Calculated properties

FeP4O12 (Pnma)
functional: HSE06
sizes of the largest moments within atomic spheres (Fe): 4.16 μB
sizes of the largest moments within atomic spheres (O): 0.39 μB

MgV2O2(PO4)2 (P1)
functional: HSE06
sizes of the largest moments within atomic spheres (V): 0.75 μB

K2Mn(SO4)F3 (P21/c)
functional: HSE06
sizes of the largest moments within atomic spheres (Mn): 3.27 μB

Sr2RhN2 (I4/mmm)
functional: HSE06
sizes of the largest moments within atomic spheres (Rh): 0.49 μB

K3Sr2UO6 (C2/m)
functional: HSE06
sizes of the largest moments within atomic spheres (U): 0.89 μB

SrCaN2 (C2/m)
functional: HSE06
sizes of the largest moments within atomic spheres (N): 0.28 μB

HfTiF6 (R-3m)
functional: HSE06
sizes of the largest moments within atomic spheres (Ti): 1.42 μB

Ba2CoMnAl2F14 (C2/c)
functional: HSE06
sizes of the largest moments within atomic spheres (Mn): 4.25 μB
sizes of the largest moments within atomic spheres (Co): 2.65 μB

Ag3NiPd3O8 (C2/m)
functional: HSE06
sizes of the largest moments within atomic spheres (Ni): 1.70 μB
sizes of the largest moments within atomic spheres (Pd): 0.33 μB

K3Mo2Cl9 (P63/m)
functional: HSE06
sizes of the largest moments within atomic spheres (Mo): 1.96 μB

ThPa4O10 (R-3m)
functional: HSE06
sizes of the largest moments within atomic spheres (Pa): 0.79 μB

dilithium hexafluoroiridate (Li2IrF6) (P42/mnm)
functional: HSE06
sizes of the largest moments within atomic spheres (Ir): 0.54 μB